[HISS+SOC] GaIn2AsSb2 (I-4m2), (100) surface, film 8.8 angstroms in thickness: ionization potential = 5.1 eV
[r2SCAN] AlTa2C MAX phase (P63/mmc), (10-10) surface, film 5.3 angstroms in thickness: calculated VBM–CBM gap = 0.0 eV [experiment: bulk AlTa2C (211 MAX phase, P63/mmc): band gap 0 eV (a metal, no gap)]
[PBEsol] Ni2Co3Ir (P3m1), (11-20) surface, film 5.1 angstroms in thickness: D(E) averaged from about 0.2 eV below to about 0.2 eV above EF = 1.438 states/eV per atom, spin polarization near the Fermi level = -57.67 %, maximum spin magnetic moment on a single atom = 1.969 μB
[PBEsol] potassium biselenite (P-1): heat of formation = -1.3 eV per atom [experiment: KHSeO3 (phase not stated): formation enthalpy -773.49 kJ/mol (polycrystal, 298.15 K, solution calorimetry)]